First-principles data

Task: estimate the PBEsol result for the (001) surface of TiNb4C4 (space group I4/m) (8.9 Å film) (remark: doubtful).
Answer: N(E) within ~0.2 eV of EF 0.351 states/eV per atom

Task: estimate the N12 result for the Sr₂LaRh(112̄0) surface (space group R3m, no. 160) (d_slab = 4.1 Å) (remark: doubtful: the cells may differ in a second way, such as a distortion that only some of them made, so their differences needn't come from the stated change).
Answer: N(E) within ~0.2 eV of EF 1.246 states/eV per atom

Task: estimate the SCAN+rVV10 result for a (100)-oriented film of CoCu₂Al₄ (film thickness ~12 Å, plane indexed on the ordered lattice).
Answer: N(E) within ~0.2 eV of EF 0.480 states/eV per atom

Q: What does HSE06 give for the MgZr₂Mo(110) surface (space group P4/mmm, no. 123) (d_slab = 9.6 Å)?
A: The N(E) within ~0.2 eV of EF is 0.910 states/eV per atom.

Q: What does HISS give for the (100) surface of Ti3Au4Al (space group I4/mmm) (4.4 Å film)?
A: The N(E) within ~0.2 eV of EF is 0.333 states/eV per atom, the spin polarisation in the vicinity of the Fermi level is -53.40 % and the max. atomic spin moment ms is 1.547 μ_B.

Task: estimate the r²SCAN result for the orthorhombic iridium monosilicide(110) surface (d_slab = 8.4 Å).
Answer: N(E) within ~0.2 eV of EF 0.438 states/eV per atom

Task: estimate the HSE06 result for the V₃Rh₂Pt(110) surface (space group P4/mmm, no. 123) (d_slab = 3.8 Å).
Answer: N(E) within ~0.2 eV of EF 0.861 states/eV per atom

Q: What does mBEEF give for Ag₂CuAl₄ (space group Imm2, no. 44)?
A: The N(E) within ~0.2 eV of EF is 0.331 states/eV per atom.

Q: What does LDA give for AuBi (space group Fm3̄m, no. 225)?
A: The N(E) within ~0.2 eV of EF is 0.494 states/eV per atom and the average band velocity magnitude at EF is 12.76 10⁵ m/s.

Q: What does r²SCAN give for the (100) surface of Nb2CN (space group Imm2) (7.4 Å film)?
A: The N(E) within ~0.2 eV of EF is 0.649 states/eV per atom.

Q: What does HSE06 give for the LaYPS(112̄0) surface (space group R3m, no. 160) (d_slab = 8.1 Å)?
A: The N(E) within ~0.2 eV of EF is 0.385 states/eV per atom.

Task: estimate the r²SCAN result for Be6NiZn (space group R-3m).
Answer: N(E) within ~0.2 eV of EF 0.182 states/eV per atom

Q: What does HSE06 give for the Sc₂PdCu₂(101) surface (space group P4/mbm, no. 127) (d_slab = 12.3 Å)?
A: The N(E) within ~0.2 eV of EF is 0.567 states/eV per atom.

Task: estimate the MS-B86bl result for the (11-20) surface of V3Mo2 (space group R-3m) (4.2 Å film).
Answer: N(E) within ~0.2 eV of EF 1.569 states/eV per atom

Q: What does MS1 give for the MoZn₃(111) surface (space group Pm3̄m, no. 221) (d_slab = 6.6 Å)?
A: The N(E) within ~0.2 eV of EF is 0.877 states/eV per atom.

Q: What does LDA give for Co2PtSi2 (space group P4/mbm)?
A: The N(E) within ~0.2 eV of EF is 0.591 states/eV per atom.

Q: What does v2-sregTM give for Mg₄TiPt₅ (space group P4/mmm, no. 123)?
A: The N(E) within ~0.2 eV of EF is 0.455 states/eV per atom.

Q: What does HSE06 give for the Ti₂Ta₂C₃(001) surface (space group C2/m, no. 12) (d_slab = 10.4 Å)?
A: The N(E) within ~0.2 eV of EF is 0.303 states/eV per atom.

Task: estimate the PBEsol result for the TiAu₂Cu(110) surface (space group P4/mmm, no. 123) (d_slab = 6.3 Å).
Answer: N(E) within ~0.2 eV of EF 0.766 states/eV per atom, spin polarisation in the vicinity of the Fermi level -1.73 % and max. atomic spin moment ms 0.093 μ_B

Task: estimate the LDA result for HfNbCN (space group P3m1, no. 156).
Answer: N(E) within ~0.2 eV of EF 0.312 states/eV per atom

Q: What does LDA give for an atomically thin sheet of SnAsSe₃ (space group P6₃mc, no. 186) (1 ML)?
A: The N(E) within ~0.2 eV of EF is 0.518 states/eV per atom.

Q: What does r²SCAN give for the (11-20) surface of AuCuSn2 (space group R-3) (7.3 Å film) (remark: doubtful)?
A: The N(E) within ~0.2 eV of EF is 0.570 states/eV per atom.

Q: What does r²SCAN give for the PtCuAl₄(001) surface (space group C2/m, no. 12) (d_slab = 21.1 Å)?
A: The N(E) within ~0.2 eV of EF is 0.351 states/eV per atom.

Task: estimate the r²SCAN result for ordered In₀.₂Ga₀.₈As₀.₄Sb₀.₆ (space group R3m, no. 160).
Answer: N(E) within ~0.2 eV of EF 0.023 states/eV per atom

Q: What does PBEsol give for Fe₂PtPd (space group P4/mmm, no. 123)?
A: The N(E) within ~0.2 eV of EF is 0.635 states/eV per atom, the spin polarisation in the vicinity of the Fermi level is -46.90 %, the modulus of rigidity (Hill average) is 102.9 GPa, the Young's modulus (Voigt–Reuss–Hill average) is 266.3 GPa, the C11 is 408.7 GPa and the C12 is 81.65 GPa.

Task: estimate the r2SCAN+SOC result for ScPdGa (space group P6̄m2, no. 187).
Answer: N(E) within ~0.2 eV of EF 0.545 states/eV per atom and average band velocity magnitude at EF 4.661 10⁵ m/s

Task: estimate the r²SCAN result for the Ti₄GaS₈(001) surface (space group F4̄3m, no. 216) (d_slab = 4.9 Å).
Answer: N(E) within ~0.2 eV of EF 0.723 states/eV per atom

Q: What does BEEF-vdW give for the (010) surface of TaAu5 (space group Amm2) (8.4 Å film) (remark: doubtful: the cells may differ in a second way, such as a distortion that only some of them made, so their differences needn't come from the stated change)?
A: The N(E) within ~0.2 eV of EF is 0.488 states/eV per atom.

Q: What does r2SCAN+D3(BJ) give for Sr6GeN2 (space group C2/m)?
A: The N(E) within ~0.2 eV of EF is 0.517 states/eV per atom.

Q: What does PBEsol give for the Fe₇Co₂(0001) surface (space group P3̄m1, no. 164) (d_slab = 14.6 Å)?
A: The N(E) within ~0.2 eV of EF is 0.892 states/eV per atom, the spin polarisation in the vicinity of the Fermi level is -13.59 % and the max. atomic spin moment ms is 2.836 μ_B.

Q: What does r2SCAN+SOC give for the (010) face of dimolybdenum carbide (Mo₂C) (space group Pnnm, no. 58) (d_slab = 10.4 Å)?
A: The N(E) within ~0.2 eV of EF is 0.612 states/eV per atom.

Task: estimate the r²SCAN result for the Nb₅Ir₄Pd(110) surface (space group P4/mmm, no. 123) (d_slab = 6.0 Å).
Answer: N(E) within ~0.2 eV of EF 0.880 states/eV per atom